First-principles data

Task: estimate the transition-state theory on optB88-vdW//r2SCAN+rVV10 result for (dimethylamino)trimethylsilane adsorbed on α-cristobalite SiO2(101) with 4.9 Q³ silanols per nm² (1.63 nm² cell) (remark: not checked against measurements).
Answer: Arrhenius E_a for molecular desorption at 250 °C 1.09 eV, log10 of the rate coefficient for molecular desorption in s⁻¹ at 150 °C 5.0, log10 of the rate coefficient for molecular desorption in s⁻¹ at 250 °C 7.5, log10 of the rate coefficient for molecular desorption in s⁻¹ at 350 °C 9.2 and log10 of the rate coefficient for molecular desorption in s⁻¹ at 450 °C 10.4